Computed values

AmSn(PO4)2 (space group C2/m) was studied in r²SCAN, where its spin polarisation P(E_F) equals 98 %.

Cr5InSe8 (space group F-43m) was studied in r²SCAN, where its spin polarisation P(E_F) equals 93 %.

FeNiAl12 (space group Amm2) was studied in r²SCAN, where its spin polarisation P(E_F) equals 2 %.